First-principles data

Formula	Symmetry	Method	Result
AuGaS2	I-42m	r²SCAN	harmonic average of the effective mass of holes over crystal directions 0.663 m0; maximum zone-centre vibrational frequency of the computational cell 385.8 cm^-1
Ca3SbBr3	Pm-3m	GGA-PBEsol	harmonic average of the effective mass of holes over crystal directions 0.307 m0; Voigt–Reuss–Hill shear modulus 20.90 GPa; aggregate Young's modulus Y (VRH) 51.81 GPa; elastic stiffness coefficient c11 79.80 GPa; elastic stiffness coefficient c12 9.88 GPa; elastic stiffness coefficient c44 14.61 GPa
SnCd4Te5	R3m	r²SCAN	harmonic average of the effective mass of holes over crystal directions 0.710 m0
PdHfGe	F-43m	vdW-DF2	harmonic average of the effective mass of holes over crystal directions 0.393 m0